{"formula": "BaPdAg", "sg": "P-6m2", "case": "Ag-site Pt, 1 of 12 replaced", "xc": "DFT-r2SCAN", "density of electronic states g(E) within roughly 0.4 eV on either side of the Fermi level [states/eV per atom]": 0.345}
{"formula": "Hf2Ge", "sg": "I4/mcm", "case": "Be substituting for Ge, 25% Be", "xc": "HISS", "density of electronic states g(E) within roughly 0.4 eV on either side of the Fermi level [states/eV per atom]": 0.545}
{"formula": "PtRh4", "sg": "I4/m", "xc": "DFT-HSE06", "density of electronic states g(E) within roughly 0.4 eV on either side of the Fermi level [states/eV per atom]": 0.981}
{"formula": "WRuIr2O8", "sg": "Cmm2", "case": "neutral H interstitial defect, 24-atom simulation cell", "xc": "DFT (LDA)", "density of electronic states g(E) within roughly 0.4 eV on either side of the Fermi level [states/eV per atom]": 0.461}
{"formula": "MgLa2CoC", "sg": "P4/mmm", "case": "C-site P, 1 of 6 replaced", "xc": "r²SCAN+rVV10", "density of electronic states g(E) within roughly 0.4 eV on either side of the Fermi level [states/eV per atom]": 0.674}
{"formula": "Nb6WAl", "sg": "Pm-3", "case": "neutral Al on the W site, 32-atom simulation cell", "xc": "OFR2", "density of electronic states g(E) within roughly 0.4 eV on either side of the Fermi level [states/eV per atom]": 0.914}
{"formula": "In2Ga2S3Se3", "sg": "C2", "xc": "DFT-PBEsol", "density of electronic states g(E) within roughly 0.4 eV on either side of the Fermi level [states/eV per atom]": 0.239}
{"formula": "V14MoIr", "sg": "P4/mmm", "case": "neutral missing vanadium atom (site 1 of 5), 32-atom simulation cell", "xc": "DFT-PBEsol", "density of electronic states g(E) within roughly 0.4 eV on either side of the Fermi level [states/eV per atom]": 1.288}